DFT results

SrYAuTe$_2$S (Cmcm, #63)
functional: r²SCAN+rVV10
mean Bader basin volume (Sr): 19.6 Å³
mean Bader basin volume (Y): 15.5 Å³
mean Bader basin volume (Au): 24.1 Å³
mean Bader basin volume (Te): 39.0 Å³
mean Bader basin volume (S): 25.8 Å³